DFT results

According to the RPA on formation and cohesion (on r2SCAN's orbitals), InMoZr2 in P4/mmm (remark: from hcp Zr and fcc In) has a RPA formation energy of -0.25 eV/atom.

At the the RPA on formation and cohesion (on r2SCAN's orbitals) level, N4YZr4 in I4/m (remark: from hcp Zr) shows a RPA formation energy of -1.65 eV/atom.